First-principles data

With TASK on r²SCAN+rVV10 geometries, we obtain for a shorted metal/AlN/metal structure ((0001)-oriented wurtzite film, Ru(0001) electrodes) (6 cation planes thick, hcp Ru strained to fit the film, abrupt single-domain model) (remark: not checked against measurements; the film is so thin that its interfaces distort its middle; sensitive to the k-mesh) an out-of-plane electric field E_film (negative if opposed to the polarization P) of 1.0 MV/cm.